CuNiSbS3 in P212121 | DFT (r2SCAN) | electron m* (∥ c): 0.71 m_0 | a-axis electron effective mass: 0.82 m_0 | electron effective mass along b: 1.0 m_0
Ta4NpO12 in I4/mmm, No. 139 | DFT (r2SCAN) | me* (∥ ab): 23 m_0 | electron m* (∥ c): 12 m_0
PaCa2S4 in Pbam, No. 55 | DFT (r2SCAN) | electron m* (∥ c): 2.5 m_0 | a-axis electron effective mass: 4.8 m_0
Cr3CsS3 in P63/m, No. 176 | DFT (r2SCAN) | me* (∥ ab): 9.0 m_0 | electron m* (∥ c): 0.46 m_0
Cu2TbGdO4 in P-3m1, No. 164 | DFT (r2SCAN) | me* (∥ ab): 0.85 m_0 | electron m* (∥ c): 1.1 m_0
UBa2O5 in C2/c, No. 15 | DFT (r2SCAN) | electron m* (∥ c): 14 m_0
PtSiSb in Pbca, No. 61 | DFT (r2SCAN) | a-axis electron effective mass: 0.39 m_0 | electron effective mass along b: 0.71 m_0 | electron m* (∥ c): 1.5 m_0
Co3NbO8 in Cc | r2SCAN+U | electron effective mass along b: 4.5 m_0 | electron m* at 2° relative to the a axis: 5.2 m_0
PaSc2Cs2S6 in C2/m, No. 12 | r2SCAN+rVV10 | electron m* at 10° relative to the a axis: 1.0 m_0 | electron effective mass along b: 1.4 m_0 | electron mass 10° off the ab-plane normal: 1.5 m_0
Ba2Li2SbAs in P-6m2, No. 187 | r2SCAN+rVV10 | me* (∥ ab): 0.34 m_0 | electron m* (∥ c): 0.82 m_0
Cs2HPO4·2H2O in P21/c, No. 14 | DFT (r2SCAN) | electron effective mass at 2° from [10−1]: 0.43 m_0 | electron effective mass at 6° from [101]: 0.47 m_0 | electron effective mass along b: 0.50 m_0
V2RuTlO8 in C2/m, No. 12 | DFT (r2SCAN) | a-axis electron effective mass: 1.1 m_0 | electron effective mass along b: 1.9 m_0